Simulation summary

melt-quenched amorphous silicon boron lanthanum oxynitride (Si0.84B0.1La0.06O0.475N0.964) by r2SCAN+rVV10 (remark: a learned potential made the glass) → density ρ 3.118 g/cm3, Young's modulus 172.718 GPa, average cation coordination 4.073, mean bond length 1.780 angstrom, formation energy per atom -1.645 eV per atom
amorphous Ta54Si25Zr21 oxide by r2SCAN+rVV10 (remark: a learned potential made the glass) → high-frequency dielectric constant 3.77, static dielectric constant (electronic + ionic) 14.7
melt-quenched amorphous Hf0.61Zr0.23Sr0.16Ox by r2SCAN with HSE06's shift (remark: a learned potential made the glass) → calculated Tauc bandgap Eg 5.368 eV, RI at 633 nm 2.058
melt-quenched amorphous Ge0.32Si0.26Ti0.22Ta0.2Ox by r2SCAN+rVV10 (remark: a learned potential made the glass; this method failed its lab check; its conductivities tend to be low) → kAF (T = 600 K) 0.794 W/m·K
amorphous Si55B36Zr9 oxide by r2SCAN+rVV10 (remark: a learned potential made the glass; this method failed its lab check; its conductivities tend to be low) → κAF at 300 K 0.669 W/m·K, thermal diffusivity coefficient at 300 K 0.406 mm²/s
melt-quenched amorphous silicon magnesium oxynitride (Si0.95Mg0.05O1.593N0.238) by r2SCAN+rVV10 (remark: a learned potential made the glass; the cells have voids) → specific heat capacity in the harmonic approximation at 500 K 0.972 J/(g K), specific heat capacity in the harmonic approximation at 600 K 1.04 J/(g K)
amorphous Fe73Hf15Si12 by r²SCAN (remark: a learned potential made the glass; some cells are partly ordered; this method failed its lab check) → lattice component of the thermal conductivity at 300 K 0.59 W/m·K
melt-quenched amorphous Ge0.42Se0.3S0.28 by r2SCAN+rVV10 (remark: a learned potential made the glass; its conductivities tend to be high) → minimum thermal conductivity κ_min at 300 K from the Cahill model 0.37 W/m·K, κ_min (Cahill-Pohl, high-T limit) 0.38 W/m·K, longitudinal sound speed cL 2.87 km s⁻¹, S-wave velocity 1.60 km s⁻¹
melt-quenched amorphous Se0.7Ge0.21P0.09 by r2SCAN+rVV10 (remark: a learned potential made the glass) → specific heat capacity in the harmonic approximation at 500 K 0.331 J/(g K), specific heat capacity in the harmonic approximation at 600 K 0.334 J/(g K)
melt-quenched amorphous Ge0.39Te0.33Se0.28 by r2SCAN+rVV10 (remark: a learned potential made the glass; this method failed its lab check; its conductivities tend to be low) → κAF at 300 K 0.144 W/m·K, thermal diffusivity coefficient at 300 K 0.111 mm²/s
melt-quenched amorphous ZrSiHfTiOx (Zr:Si:Hf:Ti = 36:35:23:6) by r2SCAN+rVV10 (remark: a learned potential made the glass) → site-averaged Hf Born charge 4.81 e, site-averaged O Born charge -2.21 e, site-averaged Si Born charge 3.62 e, site-averaged Ti Born charge 4.48 e, site-averaged Zr Born charge 4.90 e
amorphous Ti64B30W6 by r²SCAN (remark: a learned potential made the glass; this method failed its lab check) → total thermal conductivity at 300 K 4.25 W/m·K, electron thermal conductivity at 300 K 3.52 W/m·K, lattice component of the thermal conductivity at 300 K 0.73 W/m·K